SG4 run on IrMo3Ta4 (Pmmm, orthorhombic), neutral Ta-site vacancy (next to 2 Ir and 6 Mo), 32-atom supercell, referenced to the pure elements (remark: doubtful: it includes the strain energy of another functional's geometry) finished: defect formation energy = 4.76 eV
HSE06 run on YCuAl2 (C2/m), neutral Y vacancy (20-fold site), 36-atom cell, from the pure elements (remark: doubtful: it includes the strain energy of another functional's geometry) finished: defect formation energy = 3.90 eV
vdW-DF2 run on PtZn3 (Pm-3m, cubic), neutral Zn-site vacancy, Zn-rich limit, 32-atom supercell finished: defect formation energy = -0.23 eV
PBEsol run on Al4AsIn2P5 (P3m1, trigonal), neutral Al-site vacancy (site 3 of 4), 48-atom supercell, referenced to the pure elements finished: defect formation energy = 4.50 eV
r²SCAN run on C5CrTi2V2 (R3m, rhombohedral), neutral Ti-site vacancy (site 2 of 2), 40-atom supercell, referenced to the pure elements (remark: doubtful) finished: defect formation energy = 7.89 eV
r²SCAN run on CaMo6Te6 (P-6), neutral Te vacancy (site 1 of 2), 26-atom cell, from the pure elements finished: defect formation energy = 2.48 eV
PET-OMat-S (machine-learned potential) run on CrNb2Pt9 (P4/mmm, tetragonal), neutral Cr-on-Pt antisite defect (site 2 of 4), 24-atom supercell, referenced to the pure elements finished: defect formation energy = 0.68 eV
PBEsol run on CuMgNiSc (F-43m, cubic), neutral Cu-site vacancy, 32-atom supercell, referenced to the pure elements finished: defect formation energy = 0.67 eV
r²SCAN run on NbRh5Si (P4/mmm, tetragonal), neutral Si-on-Rh antisite defect (11-fold site), 28-atom supercell, referenced to the pure elements finished: defect formation energy = -0.27 eV
TPSS run on Cd5Hg3Se6Te2 (P1), neutral Cd vacancy (site 4 of 5), 32-atom cell, from the pure elements (remark: doubtful: it includes the strain energy of another functional's geometry) finished: defect formation energy = 2.52 eV
r²SCAN run on HfSi4Ti3 (Pmc21, orthorhombic), neutral Hf-site vacancy, 32-atom supercell, referenced to the pure elements finished: defect formation energy = 3.50 eV
r²SCAN run on C3NS4Y8 (R-3m, rhombohedral), neutral C-site vacancy, 32-atom supercell, referenced to the pure elements finished: defect formation energy = 2.14 eV
r²SCAN run on N2NbTa (P-62m, hexagonal), neutral Ta-site vacancy (site 2 of 2), 36-atom supercell, referenced to the pure elements finished: defect formation energy = 3.68 eV
HSE06 run on GaIn4SeTe4 (Imm2, orthorhombic), neutral In-on-Te antisite defect (site 2 of 4), 30-atom supercell, referenced to the pure elements (remark: doubtful: it includes the strain energy of another functional's geometry) finished: defect formation energy = 0.44 eV
MACE-MPA-0 (machine-learned potential) run on Fe4Co4Ni5 (I4/m), neutral Co vacancy, 26-atom cell, from the pure elements finished: defect formation energy = 1.65 eV
PBEsol run on Hf4O (R-3, rhombohedral), neutral O-site vacancy (site 1 of 2), O-rich limit, 30-atom supercell finished: defect formation energy = 5.48 eV
HSE06 run on ZrTe3, neutral Te vacancy (next to 4 Zr) in a sheet, 32-atom cell, Te-rich (remark: doubtful: it includes the strain energy of another functional's geometry) finished: defect formation energy = 1.74 eV
PBEsol run on Hf2ZrCr2N5 (R-3m), neutral Cr vacancy, 40-atom cell, from the pure elements (remark: doubtful) finished: defect formation energy = 0.48 eV
HSE06 run on Al2C3V5 (R-3m, rhombohedral), neutral vanadium-site vacancy (site 3 of 3), 40-atom supercell, referenced to the pure elements (remark: doubtful: it includes the strain energy of another functional's geometry) finished: defect formation energy = 3.44 eV
r²SCAN run on CoLaSb2 (P4/nmm, tetragonal), neutral La-on-Co antisite defect, 32-atom supercell, referenced to the pure elements finished: defect formation energy = 1.78 eV
PET-MAD-S 1.6 (machine-learned potential) run on BeS4Te3Zn6 (Cm, monoclinic), neutral native Be interstitial, 28-atom supercell, referenced to the pure elements finished: defect formation energy = 2.58 eV
HSE06 run on Ba2Bi2S5 (C2/m, monoclinic), neutral S-site vacancy (site 2 of 3), 36-atom supercell, referenced to the pure elements (remark: doubtful: it includes the strain energy of another functional's geometry) finished: defect formation energy = 2.45 eV
PBEsol+D3(BJ) run on AuCu3 (P63/mmc, hexagonal), neutral Cu-on-Au antisite defect, Au-rich limit, 24-atom supercell (remark: doubtful: it includes the strain energy of another functional's geometry) finished: defect formation energy = 0.70 eV
revTPSS run on Pb4Se3Te (Cmmm, orthorhombic), neutral native Pb interstitial, 32-atom supercell, referenced to the pure elements (remark: doubtful: it includes the strain energy of another functional's geometry) finished: defect formation energy = 2.24 eV
HSE06 run on Mo6NiPt (P4/mmm, tetragonal), neutral Ni-site vacancy, 32-atom supercell, referenced to the pure elements (remark: doubtful: it includes the strain energy of another functional's geometry) finished: defect formation energy = 2.95 eV
LDA run on Ni2SnTi2 (P42/mnm, tetragonal), neutral Sn-site vacancy, 40-atom supercell, referenced to the pure elements (remark: doubtful: it includes the strain energy of another functional's geometry) finished: defect formation energy = 3.99 eV
r²SCAN run on Ta3W5 (Im-3m, cubic), neutral W-site vacancy (next to 6 Ta and 2 W), W-rich limit, 32-atom supercell finished: defect formation energy = 3.75 eV
r²SCAN+rVV10 run on Co2IrNi (I-4m2, tetragonal), neutral Ni-site vacancy, 32-atom supercell, referenced to the pure elements (remark: doubtful: it includes the strain energy of another functional's geometry) finished: defect formation energy = 1.95 eV
HSE06 run on Pd5Zr3 (P4/mmm, tetragonal), neutral Pd-site vacancy (site 1 of 3), Zr-rich limit, 32-atom supercell (remark: doubtful: it includes the strain energy of another functional's geometry) finished: defect formation energy = 1.37 eV
PBEsol run on Cu3O12Ti4 (Im-3, cubic), neutral Cu-site vacancy, 38-atom supercell, referenced to the pure elements finished: defect formation energy = 2.95 eV
r²SCAN run on Cd7HgS7Se (R3m, rhombohedral), neutral S-site vacancy (site 1 of 7), 48-atom supercell, referenced to the pure elements finished: defect formation energy = 3.08 eV
PET-OMat-S (machine-learned potential) run on Bi3CuHf2 (P-4m2, tetragonal), neutral native Bi interstitial, 24-atom supercell, referenced to the pure elements finished: defect formation energy = 0.81 eV